KNa2CrO4 (I-42m), (100) surface, 8.6 Å film by DFT-PBEsol => work function 3.32 eV